Computed values

r2SCAN meta-GGA predicts that Ga₃Cu₈Ti₅ (Pmmm) has a volume of 14 Å³/atom.